Compound; Case; Functional; Remark; Result
clean GaAs(001)-β2(2×4); reaction Zn(CH3)2(g) → ZnCH3* + CH3* (dissociative adsorption) at the two atoms of one dimer (bare As and bare As), the dimer is a top one, 2.55 nm² cell; HSE06-D3(BJ)//r2SCAN+rVV10; "r2SCAN+rVV10 missed its lab check on barriers; a lower path may exist"; "barrier height referenced to the adsorbed state 1.71 eV; transition state energy with respect to the isolated reactants 1.14 eV; backward reaction barrier 2.06 eV; overall energy barrier (largest rise from any state to a later one) 1.71 eV"
amorphous 4:1:1 indium-gallium-zinc oxide; "O atom (bonded to 2 In, 1 Ga and 1 Zn; 2.83 Å from the defect) at interstitial H (charge -1; as a hydroxyl; nearest metals Zn at 2.3 Å, In at 2.5 Å, In at 2.6 Å, In at 2.6 Å and In at 2.8 Å)"; DFT-r2SCAN; "such values missed their lab check; a learned potential made the glass; it may ionize in a larger cell; metals trap two of the electrons, and in HSE06 such forms are almost never as stable as charge +1"; "¹⁷O C_Q -2.55 MHz; electric field gradient asymmetry parameter 0.31"
amorphous SiO2 with 4.1 OH per nm²; "reaction [CHO2]* + MoO2Cl2 → Cl* + [CHO2]MoO2Cl at a full inhibitor layer of HCOOH (bound by HCOOH + OH* → CHO2* + H2O; 4.1 per nm²), 1.45 nm² cell"; optB88-vdW//r2SCAN+rVV10; "not checked against measurements; one patch of a glass that a learned potential made; the slab has a lower form"; "energy of the adsorbed products relative to the separated reactants -0.33 eV; reaction energy from the separated reactants to the separated products 0.43 eV"
clean Ru(0001); "C atom (in C8H10O2Ru; bonded to 3 H and C; one of 2 alike) of the adsorbed product of the step Ru(dmbd)(CO)3 → Ru(dmbd)(CO)2* + CO* (dmbd = 2,3-dimethylbutadiene), coverage 0.99 per nm²"; r2SCAN on r2SCAN+rVV10 geometries; the product may have lower forms; "net Bader charge of the carbon atom in the ground state 0.03 e; range of initial-state C 1s core-level shifts among like atoms (max − min) 0.16 eV"